Computed values

Compound  Symmetry  System  Method  Result
BiSbTe3  P2/m  2D sheet, layer count 1  HSE06@PBE  theoretical lowest direct bandgap 1.353 eV
hcp Ir  -  (10-10) surface, slab thickness = 7.1 Å  PBE  surface formation energy 2.24 J m⁻²
LiTi3S6  P-3m1  Li(S)× defect (site 3 of 3), simulation box of 40 atoms  r2SCAN+rVV10  DOS within ~0.4 eV of EF 0.417 states/eV per atom
Ge3Si  C2/m  Mn substituting for Si, 1 in 12  LDA  largest single-site spin moment (m_max) 2.651 Bohr magnetons